First-principles data

- SrGd2O4 (Pnma), (001) surface: r²SCAN ionization potential (IP) 5.10 eV
- Zr<sub>2</sub>Sc<sub>3</sub>N<sub>4</sub> (R-3m): r²SCAN volume per atom 13.2 Å3/atom
- ZnCu<sub>2</sub>SiSe<sub>2</sub>S<sub>2</sub> (100) (C2): r²SCAN (remark: may be polar) specific surface energy 1.13 J/m^2
- Ag2CdSnTe3S (Cm), (11-1) surface: r2SCAN+rVV10 specific surface energy 0.44 J/m^2
- MoTiZr (Imma): r²SCAN formation energy from the elements -0.07 eV/atom
- Hg5Te4Se (R3m): r2SCAN+rVV10 volume per atom 33.6 Å3/atom
- lanthanum yttriate (Ibca): HSE06 computed E<sub>g</sub> 5.24 eV
- Pr<sub>7</sub>SrCs<sub>24</sub>O<sub>24</sub> (110) (Cm): r²SCAN specific surface energy 0.21 J/m^2
- Pd<sub>6</sub>FeTa (P4/mmm): r²SCAN formation energy from the elements -0.35 eV/atom
- SnCdCu<sub>2</sub>TeSe<sub>3</sub> (Cm): HSE06+D3 computed E<sub>g</sub> 0.75 eV
- CuSc<sub>2</sub>Si (P2<sub>1</sub>/m): r²SCAN formation energy from the elements -0.51 eV/atom
- Al<sub>2</sub>Au<sub>6</sub>Cu (010) (Fmmm): r2SCAN+rVV10 specific surface energy 1.14 J/m^2
- Bi<sub>5</sub>GaCd<sub>2</sub> (Cm): PBEsol volumetric mass density 9.72 g cm⁻³, energy above the lowest-energy combination of other phases 81 meV per atom, density of states at the Fermi level 0.36 per eV per atom
- Li32Ta31WO64 (Cm): r²SCAN (remark: the magnetic order is undecided) maximum atomic magnetic moment μ<sub>max</sub> 0.40 μB, saturation magnetization 0.01 T
- W<sub>2</sub>Nb<sub>2</sub>Ta (Cmcm): PBEsol B<sub>0</sub> 237 GPa
- Zn<sub>2</sub>Zr<sub>4</sub>O (001) (C2/m): r²SCAN specific surface energy 1.81 J/m^2
- Al<sub>3</sub>Cu<sub>4</sub> (010) (Pm): r²SCAN r2SCAN molecular adsorption energy of N<sub>2</sub> -0.48 eV
- HP-SnPtLa: r²SCAN formation energy from the elements -1.16 eV/atom
- SrP<sub>3</sub> (20-1) (C2/m): r²SCAN specific surface energy 0.54 J/m^2
- SnHgAg<sub>2</sub>Se<sub>2</sub>S<sub>2</sub> (100) (C2): r2SCAN+rVV10 specific surface energy 0.35 J/m^2
- Ti2AlC MAX phase (P63/mmc), (10-10) surface: r²SCAN work function φ 4.06 eV
- zinc-blende beryllium selenide (F-43m): r2SCAN+rVV10 volume per atom 17.2 Å3/atom
- yttrium pentaborate (P2<sub>1</sub>/c): r²SCAN computed E<sub>g</sub> 6.14 eV
- HfTlRbSe<sub>3</sub> (P2<sub>1</sub>/m): r2SCAN+rVV10 G 16 GPa, modulus of elasticity in tension 39 GPa